SOGGA11 run on NbVC in No. 156, C-site P (next to 6 V), on 1 of 12 sublattice sites finished: density of electronic states g(E) within roughly 0.4 eV on either side of the Fermi level = 0.644 states/eV per atom
PBEsol run on RuRh2CoAl4 in No. 12 finished: density of electronic states g(E) within roughly 0.4 eV on either side of the Fermi level = 0.222 states/eV per atom
PBEsol run on InGa4As2Sb3 in No. 160, Sb-site Ge (site 3 of 3), on 1 of 9 sublattice sites (remark: doubtful: it relaxed to a cell whose proportions differ from the given one's by over 8%) finished: density of electronic states g(E) within roughly 0.4 eV on either side of the Fermi level = 0.153 states/eV per atom
PBEsol run on MnRh2Ga4 in No. 123, neutral Rh on the Ga site, 28 atoms/cell finished: density of electronic states g(E) within roughly 0.4 eV on either side of the Fermi level = 0.547 states/eV per atom, spin polarisation in the vicinity of the Fermi level = 1.86 %, highest spin moment of any atom = 2.488 μ_B
r2SCAN+SOC run on V8GaC4 in P-1, neutral V vacancy (site 2 of 4), 26-atom cell finished: density of electronic states g(E) within roughly 0.4 eV on either side of the Fermi level = 0.608 states/eV per atom
HSE06 run on Y3N2 in R-3m, neutral N interstitial, 35-atom cell finished: density of electronic states g(E) within roughly 0.4 eV on either side of the Fermi level = 0.398 states/eV per atom
HSE03 run on RhNiAl2 in No. 123, neutral Rh on the Al site (site 1 of 2), 24 atoms/cell (remark: doubtful: the average over energy may be far from the value at the Fermi level itself, and can even change the other way) finished: density of electronic states g(E) within roughly 0.4 eV on either side of the Fermi level = 0.386 states/eV per atom
HSE06 run on Pt5Cu7 in No. 156, Cu-site Li (site 6 of 7), 14.3% Li-doped finished: density of electronic states g(E) within roughly 0.4 eV on either side of the Fermi level = 0.305 states/eV per atom
LDA run on Y5SbBi4 in No. 71 finished: density of electronic states g(E) within roughly 0.4 eV on either side of the Fermi level = 0.173 states/eV per atom
HSE06 run on La6Pd9Au3Si2Sb10 in No. 1, middle dopant–dopant configuration finished: density of electronic states g(E) within roughly 0.4 eV on either side of the Fermi level = 0.275 states/eV per atom
PBEsol+SOC run on KRbCoF6 in No. 216 finished: density of electronic states g(E) within roughly 0.4 eV on either side of the Fermi level = 0.476 states/eV per atom, highest spin moment of any atom = 0.808 μ_B, magnitude of the largest atomic orbital magnetic moment = 0.225 μ_B
LDA run on IrSn2 in Fm-3m finished: density of electronic states g(E) within roughly 0.4 eV on either side of the Fermi level = 0.456 states/eV per atom
HSE12 run on Pt5Cu3 in No. 1 finished: density of electronic states g(E) within roughly 0.4 eV on either side of the Fermi level = 0.476 states/eV per atom
r2SCAN run on Zr2Ti3NbN6 in No. 25, neutral vacant N site (site 2 of 6), 48 atoms/cell finished: density of electronic states g(E) within roughly 0.4 eV on either side of the Fermi level = 0.407 states/eV per atom
PBEsol run on AgCu5Sn2 in Pmm2 finished: density of electronic states g(E) within roughly 0.4 eV on either side of the Fermi level = 0.256 states/eV per atom
rev-vdW-DF2 run on 4Ha-tantalum diselenide finished: density of electronic states g(E) within roughly 0.4 eV on either side of the Fermi level = 0.662 states/eV per atom
rVV10 run on HfTiSe2Te2 in No. 164 finished: density of electronic states g(E) within roughly 0.4 eV on either side of the Fermi level = 0.519 states/eV per atom
PBEsol run on Ta2TiC3 in No. 47, neutral Ti on the Ta site (site 2 of 3), 48 atoms/cell finished: density of electronic states g(E) within roughly 0.4 eV on either side of the Fermi level = 0.304 states/eV per atom
LDA run on Mg2LaSi2 in No. 123, Si-site Zn, on 1 of 16 sublattice sites finished: density of electronic states g(E) within roughly 0.4 eV on either side of the Fermi level = 0.310 states/eV per atom
r2SCAN+SOC run on InAl2N2As in Cm, S substituting for N (site 1 of 4), 1 in 12 finished: density of electronic states g(E) within roughly 0.4 eV on either side of the Fermi level = 0.077 states/eV per atom
r2SCAN run on NbMnPt14 in No. 123, neutral vacant Pt site (site 5 of 5), 32 atoms/cell finished: density of electronic states g(E) within roughly 0.4 eV on either side of the Fermi level = 0.947 states/eV per atom, spin polarisation in the vicinity of the Fermi level = 6.12 %, highest spin moment of any atom = 4.183 μ_B
LDA run on Ba2As in I4/mmm finished: density of electronic states g(E) within roughly 0.4 eV on either side of the Fermi level = 0.611 states/eV per atom
r2SCAN+SOC run on SrMg4AgZn2 in No. 166, Ag-site Cd, 14.3% Cd-doped finished: density of electronic states g(E) within roughly 0.4 eV on either side of the Fermi level = 0.410 states/eV per atom
rMS-RPBEl run on Ti3MoGa2 in No. 123 finished: density of electronic states g(E) within roughly 0.4 eV on either side of the Fermi level = 0.674 states/eV per atom